Calculated properties

* gaseous Ge(O)H⁺, singlet, rearranged, cation of: hydridooxogermanium: ωB97X-D3(BJ) zero-point vibrational energy 0.318 eV
* Mn substituting for Al at the Σ3 (111)[1-10] symmetric tilt grain boundary in CsCl-type RuAl, 6.49 solute atoms per nm²: PBEsol + Landauer transport (remark: the same calculation in r2SCAN missed its lab check on pure metals' clean boundaries; the solute hardly binds there; the solute's site lies off the boundary plane; what a magnetic solute adds depends strongly on the functional; may not be converged) ΔRA relative to the clean boundary 0.31 fΩ m², resistance-area product 1.81 fΩ m², mean reflection coefficient for electrons 71.5 %, Landauer conductance divided by cross-sectional area 0.3946 ×10¹⁵ S/m²